Simulation summary

1. rhombohedral Cs₄Pt₃S₅ (R3̄), (0001)-oriented surface: r²SCAN surface energy 0.09 J m⁻²
2. rhombohedral Hf₃CN (R3m), (011̄8)-oriented surface: PBEsol surface energy 2.08 J m⁻²
3. rhombohedral BiSb₃Te₆ (R3m), (112̄0)-oriented surface: r²SCAN+rVV10 surface energy 0.53 J m⁻²
4. orthorhombic Zn₃AlPS₃ (Amm2), (010)-oriented surface: r²SCAN surface energy 0.67 J m⁻²
5. tetragonal CeMgSbN (P4/nmm), (103)-oriented surface: r²SCAN (remark: may be polar) surface energy 0.68 J m⁻²
6. LiZnGa (P63/mmc), (11-24) surface: r²SCAN surface energy 0.76 J m⁻²
7. ZnGeP2 (Pna21), (210) surface: r²SCAN (remark: may be polar) surface energy 0.84 J m⁻²
8. monoclinic Bi₂Mo₃Te₃ (C2/m), (100)-oriented surface: r²SCAN+rVV10 surface energy 0.34 J m⁻²
9. wolframite-type ScTaO₄ (P2/c), (110)-oriented surface: r²SCAN surface energy 1.35 J m⁻²
10. monoclinic NaVCl₆ (C2/c), (112̄)-oriented surface: r²SCAN+rVV10 (remark: perhaps lowered by a distortion) surface energy 0.19 J m⁻²
11. orthorhombic IrTeSe (Pnma), (201)-oriented surface: r²SCAN+rVV10 (remark: may be polar) surface energy 0.90 J m⁻²
12. HfPdGe (F-43m), (311) surface: r²SCAN (remark: may be polar) surface energy 2.03 J m⁻²